1. N occupying the oxygen site in amorphous 3:2:1 In-Ga-Zn oxide, O site, original bond lengths Ga–O 1.88 Å, Zn–O 1.98 Å, In–O 2.36 and 2.58 Å, EF at the CBM, referenced to ½N2 and ½O2: DD-PBE0 (remark: a learned potential made the glass; not checked against measurements, and a related check on crystals missed; a single hole may be bound too weakly; one site in one model) formation energy in charge state 0 4.41 eV
2. Hf0.5Zr0.5O2:La,Al (antipolar Pbca, La = 3.12% of cations, Al = 3.12% of cations, compensating V_O = 1.56% of O sites), no applied stress, one SQS realization with cell contents Hf15Zr15LaAlO63: HSE06 on r²SCAN+rVV10 geometries (remark: not checked against measurements) energy referenced to the polar Pca21 structure -12.2 meV per formula unit
3. amorphous HfO2 surface bearing 6.7 OH groups per nm², reaction Hf(NMe2)4 → HfC8H24N4(H)* (in which the surface's O-H bond parts, with what it took from the surface in brackets; Hf(NMe2)4 = tetrakis(dimethylamido)hafnium) at a full inhibitor layer of trimethoxy(propyl)silane (bound by Si(nPr)(OMe)3 + H* → SiC5H13O2* + CH4O; 2.5 per nm²), A = 1.19 nm² per cell: r²SCAN+rVV10 (remark: not checked against measurements; one patch of a glass that a learned potential made) reaction energy to the adsorbed products, relative to the separated reactants -0.09 eV
4. ZnO [P63mc], S on O's site at the inversion domain boundary of the type IDB* on (10-10), charge 0: HSE06 on r²SCAN geometries (remark: not checked against measurements) ΔE_seg (site adjacent to the fault plane, nearest position, negative = segregation favored) 0.072 eV, segregation energy at the lowest-energy site near the fault (negative = bound) -0.007 eV
5. β-Si3N4 [P63/m], Ge on N's site, charge +2, spin 1/2, on the N site with 3 Si at a mean 1.73 Å, about C1 symmetry, nucleus: N with 3 Si at 1.71 to 1.74 Å, 2.95 Å from the atom with the most spin: DD-PBE0 on HSE06 geometries (remark: this charge is never the stable one) isotropic part of the nitrogen-14 hyperfine tensor 12.8 MHz, axial part b of the ¹⁴N hyperfine interaction (A∥ = a_iso + 2b) 3.95 MHz, ¹⁴N NQCC -1.77 MHz, Voronoi spin population of the atom 0.074 electrons
6. reaction MoH2(Cp)* → MoH2* + (Cp)* on Mo(111): r²SCAN+rVV10//rev-vdW-DF2 (remark: this method puts whole depositions too far uphill) reaction energy relative to isolated adsorbed species, without coadsorbate interactions 0.07 eV
7. an isolated pair of neutral Fe and Ta atoms, lowest electronic state found, the interaction energy over the bare nuclei's repulsion: scalar-relativistic r²SCAN (remark: not checked against measurements; lacks spin-orbit coupling, which matters here) screening function φ(1.6 Å) -8.92e-06, screening function φ(1.8 Å) -0.000160
8. formation of H⁻ and neutral AlH2(thf) by DEA to AlH3(thf) in the gas phase, thf: tetrahydrofuran: r²SCAN-D4//ωB97X-D3(BJ) (remark: not checked against measurements) 0 K thermochemical threshold energy 2.84 eV
9. α-cristobalite SiO2(101) with 4.9 single silanols per nm², band of the skeletal bend at Mo bonded to three N and O (mixed with the skeletal bend at C bonded to three C and N; Mo-N stretch of N bonded to C and Mo; the higher in wavenumber of 2 such; one mode per cell) at the reacting site after the step O-H* + Mo(NtBu)2(NMe2)2 → O-Mo(NtBu)2(NMe2)* + HNMe2, 1.6 nm² cell: r²SCAN+rVV10 (remark: not checked against measurements; the product may have lower forms) IR intensity per cell from the dynamic dipole normal to the surface 4.6 km/mol
10. the aqueous equilibrium [In(H2O)6]³⁺ + S2O3²⁻ ⇌ [In(S2O3)(H2O)5]⁺ + H2O, ligand, in any protonation state: thiosulfate: ωB97M-V/SMD//B3LYP-D4 with no outer waters (remark: this method missed its lab check; the method's mean absolute error on like measurements is 8.1 log units) log₁₀ K_bind (25 °C) 17.9, standard Gibbs free energy of reaction at 25 °C -102.2 kJ/mol
11. reaction CHCHC* → CHC* + CH* on Si/Ti-terminated C54-TiSi2(131) (axes a < b < c): RPBE//rev-vdW-DF2 activation energy (Ea) relative to the adsorbed reactant state 1.18 eV
12. polar orthorhombic (Pca21) HfO2 with Ca on 3.12% of the cation sites and compensating vacancies on 1.56% of the O sites, in-plane lattice fixed to the polar phase's (111) plane at 0% biaxial strain, most stable orientation of this phase, one Hf31CaO63 special quasirandom structure: r²SCAN+rVV10 (remark: not checked against measurements) shortest edge length of the pseudo-cubic unit cell 5.025 angstrom, middle pseudocubic lattice parameter 5.063 angstrom, longest edge of the pseudocubic cell 5.235 angstrom
13. Ru6 cluster on Rh(111), most stable structure located, not reacted with the substrate: DFT (PBEsol) (remark: the same calculation in r2SCAN+rVV10 missed its lab check) cluster binding energy per atom vs. separated adatoms on the surface (positive = bound) 1.14 eV, detachment energy of one atom to an isolated adatom 1.69 eV, ΔE per atom relative to bulk metal 1.27 eV, per-atom atomisation energy of the adsorbed cluster into gas-phase atoms, leaving the clean slab 6.49 eV, dissociation energy into adsorbed 4-atom and 2-atom clusters 1.96 eV, dissociation energy into adsorbed 3-atom and 3-atom clusters 2.10 eV
14. polar orthorhombic HfO2 (space group Pca2_1) with compensating V_O on 1.56% of O sites and Al on 6.25% of cation sites, the dopants filling adjacent cation planes normal to the b axis in turn, fully relaxed Hf30Al2O63 supercell, single-domain, x_1 along the long axis and x_3 along P, with P referenced to fluorite: DFT-LDA (remark: not checked against measurements) stiffness tensor element c44 85 GPa, stiffness tensor element c55 80 GPa, stiffness tensor element c66 121 GPa
15. gaseous MgH(OH)⁺, doublet, rearranged, cation of: hydrido(hydroxo)magnesium: ωB97X-D3(BJ) harmonic vibrational wavenumber (mode 1 of 6, in increasing order) 372 cm⁻¹, harmonic vibrational wavenumber (mode 2 of 6, in increasing order) 389 cm⁻¹, harmonic vibrational wavenumber (mode 3 of 6, in increasing order) 521 cm⁻¹, harmonic vibrational wavenumber (mode 4 of 6, in increasing order) 1663 cm⁻¹, harmonic vibrational wavenumber (mode 5 of 6, in increasing order) 3769 cm⁻¹, harmonic vibrational wavenumber (mode 6 of 6, in increasing order) 3843 cm⁻¹
16. a single Mo adatom on Cu(111) with Pd in a quarter of its top layer: r²SCAN+rVV10 (remark: the added element's arrangement is assumed) nearest Cu neighbor distance at the minimum-energy binding site 2.54 angstrom, Δz from the clean surface's topmost atom, at the most stable binding site 1.96 angstrom, Bader charge in the most favourable adsorption site 0.46 e, magnitude of the Hirshfeld atomic spin population N↑ − N↓ of the adatom at the minimum-energy site 4.23 μB
17. Co_3 on 2D hexagonal BN (monolayer), most stable structure located, not reacted with the substrate: r²SCAN+rVV10 (remark: this method missed its lab check) cluster binding energy per atom vs. separated adatoms on the surface (positive = bound) 1.10 eV, detachment energy of one atom to an isolated adatom 1.59 eV, per-atom atomisation energy of the adsorbed cluster into gas-phase atoms, leaving the clean slab 1.85 eV
18. low-density a-InGaZnO4 (ρ = 4.75 g/cm³), Zn atom (neighbours O at 1.92, 1.96 and 1.98 Å; H at 1.62 Å; nearest metal Zn at 2.74 Å; 1.62 Å from the defect) at interstitial H (charge -1; as H on metal; nearest metals Zn at 1.6 Å, Zn at 1.7 Å, Ga at 3.7 Å, In at 3.8 Å and Zn at 3.9 Å): LAK ΔSCF on r²SCAN geometries (remark: not checked against measurements; a learned potential made the glass; usually not the lowest form at this charge; includes a lasting rearrangement of the glass; without the cell's charged background, about 0.2 eV higher per unit of positive charge) XPS chemical shift ΔEb of the Zn 2p level relative to its mean in the defect-free film -0.28 eV
19. gaseous NbF3⁻, doublet, anion of: niobium trifluoride: B2GP-PLYP-D3(BJ)//ωB97X-D3(BJ) (remark: a ground state's spin is unsure) quartet–doublet electronic energy gap (EQ − ED) 0.07 eV
20. gas-phase reaction Pb(OEt)4 → PbH(OEt)3 + MeCHO: CCSD(T)//PBE0-D3(BJ) (remark: not checked against measurements) HTS − H_reactants at 298 K, single step 181.8 kJ/mol
21. amorphous phase of In-Ga-Zn-O with 2:1:3 cation stoichiometry, O atom (bonded to 2 In, 1 Ga and 1 Zn; 2.94 Å from the defect) at an O vacancy holding one H (charge -1; as H on metal; the missing O was bonded to 1 In, 1 Ga and 2 Zn; nearest metals In at 1.9 Å, Ga at 1.9 Å, Zn at 2.4 Å, Zn at 2.4 Å and Zn at 3.4 Å): DFT (r2SCAN) (remark: not checked against measurements; a learned potential made the glass; it may ionize in a larger cell; metals trap two of the electrons, and in HSE06 such forms are almost never as stable as charge +1; without the cell's charged background, about 0.2 eV higher per unit of positive charge; with the core hole its sign may differ) initial-state ΔBE(O 1s) vs. the O mean in the defect-free film 0.41 eV, defect-induced initial-state shift in the O 1s binding energy of the same atom 0.25 eV
22. cobalt disilicide (CoSi2) [Fm-3m], free-standing 1.23 nm thick (111) film, 12-atomic-layer slab, Si-terminated on both sides, unrelaxed spacing of 0.77 Å to the subsurface Co layer, T = 300 K, transport along [10-1], projected onto atomic spheres: DFT (r2SCAN) layer-resolved ballistic conductance fraction (layer 1 from the top, Si plane) 4.1 %, layer-resolved ballistic conductance fraction (layer 2 from the top, Co plane) 21.2 %, layer-resolved ballistic conductance fraction (layer 3 from the top, Si plane) 2.9 %, layer-resolved ballistic conductance fraction (layer 4 from the top, Si plane) 2.2 %, layer-resolved ballistic conductance fraction (layer 5 from the top, Co plane) 17.3 %, layer-resolved ballistic conductance fraction (layer 6 from the top, Si plane) 2.4 %
23. the gas-phase dissociative electron attachment e⁻ + Nb(NMe2)2 → Nb(NMe2) + NMe2⁻: ωB97M-V//ωB97X-D3(BJ) (remark: not checked against measurements) 0 K thermochemical threshold energy 3.07 eV
24. adlayer of MeCp on Si-terminated HfSi(210) (axes b < c < a), in-plane cell area 1.07 nm²: r²SCAN+rVV10//rev-vdW-DF2 (remark: not checked against measurements) E_form per adsorbate (mean, 0.9 nm⁻², reference states CH4(g), H2(g)) 5.65 eV, E_form per adsorbate (mean, 1.9 nm⁻², reference states CH4(g), H2(g)) 5.69 eV, E_form per adsorbate (mean, 2.8 nm⁻², reference states CH4(g), H2(g)) 5.95 eV, E_form per adsorbate (mean, 3.7 nm⁻², reference states CH4(g), H2(g)) 6.35 eV